The reaction Ga-O-H* + Sn(NMe2)4 → Ga-O-Sn(NMe2)3* + HNMe2 (next cycle's ligand exchange; following O-H* + GaMe3 → O-GaMe2* + CH4 and then O-GaMe2* + H2O → O-GaMe(OH)* + CH4 and then O-GaMe(OH)* + H2O → O-Ga(OH)2* + CH4; the grafted Ga is bonded to one O and one OH of the surface) on α-cristobalite SiO₂(101) with a single-silanol density of 4.9 nm⁻² (in-plane supercell area of 1.63 nm²) was studied in r2SCAN+rVV10 (remark: the starting surface has a lower form), where its E_HOMO (slab, vs. vacuum, before reaction) equals -7.76 eV, its E_LUMO − E_vac of the slab before reaction equals -1.70 eV and its Δμ_⊥ per cell (TS minus unreacted surface, positive toward vacuum) equals 0.88 e Å.

Within r2SCAN+rVV10, the etch step (*Ge)SiH2(OH) → *GeH + SiH(OH)(g) (SiH(OH) leaving) on Ge(111) with a single hydrogen atom chemisorbed on each first-layer germanium atom (simulation cell of 1.25 nm²) (remark: its k-points omit Γ, so the gap may be too wide) is found to have a HOMO level of the slab before the etch step (E_vac = 0) of -4.84 eV, a vacuum-aligned LUMO level of the starting slab of -3.35 eV, a highest occupied eigenvalue of the reacted slab, referenced to the vacuum level, with no gas-phase products present of -4.69 eV and a slab LUMO energy vs. vacuum after reaction, with any gas-phase product removed of -3.21 eV.